compound, space group, method, calculated bandgap energy [eV]
KNaIn2Po4, P4/mcc, DFT-HSE06, 0.9
La2O2Te, I4/mmm, an optimally tuned hybrid with spin-orbit coupling, 3.0
Cs2Mn2V3O11, Cm, r2SCAN+U, 1.8
La2IBr2, C2/m, DFT-HSE06, 0.6